Computed values

1. orthorhombic Y2InPb3 (Cmmm): DFT-r2SCAN average Y Bader charge 1.51 e, average In Bader charge -0.39 e, average Pb Bader charge -0.88 e
2. tetragonal Tl2CdSnS4 (I-42m): r2SCAN+rVV10 average Tl Bader charge 0.63 e, average Cd Bader charge 0.92 e, average Sn Bader charge 1.57 e, average S Bader charge -0.94 e
3. tetragonal Ca2AgIn5 (I4/mmm): DFT-r2SCAN average Ca Bader charge 1.31 e, average Ag Bader charge -0.58 e, average In Bader charge -0.41 e
4. monoclinic MnOsSb2O6 (P2_1/c): r2SCAN+U average Mn Bader charge 1.56 e, average Os Bader charge 1.94 e, average Sb Bader charge 1.94 e, average O Bader charge -1.23 e
5. cubic YScRu2 (Fm-3m): DFT-r2SCAN average Y Bader charge 1.47 e, average Sc Bader charge 1.50 e, average Ru Bader charge -1.48 e
6. monoclinic Ti4Pd2In5 (P2/m): DFT-r2SCAN average Ti Bader charge 1.20 e, average Pd Bader charge -1.29 e, average In Bader charge -0.45 e
7. Co5(HPO4)2(PO4)2·4H2O (C2/c): r2SCAN+U average Co Bader charge 1.49 e, average H Bader charge 0.65 e, average P Bader charge 3.88 e, average O Bader charge -1.47 e
8. tetragonal La2MoO6 (I-42m): DFT-r2SCAN average La Bader charge 2.18 e, average Mo Bader charge 2.73 e, average O Bader charge -1.18 e
9. monoclinic KNaV4O9·2H2O (C2/c): r2SCAN+U average K Bader charge 0.89 e, average Na Bader charge 0.90 e, average V Bader charge 2.10 e, average O Bader charge -1.15 e, average H Bader charge 0.62 e
10. tetragonal Sr3CaSn12 (P4/mmm): DFT-r2SCAN average Sr Bader charge 1.28 e, average Ca Bader charge 1.33 e, average Sn Bader charge -0.43 e
11. tetragonal La5Al2As (I4/mcm): DFT-r2SCAN average La Bader charge 0.95 e, average Al Bader charge -1.47 e, average As Bader charge -1.79 e
12. orthorhombic La4SnBiN (Cmcm): r2SCAN+rVV10 average La Bader charge 1.38 e, average Sn Bader charge -2.00 e, average Bi Bader charge -1.75 e, average N Bader charge -1.78 e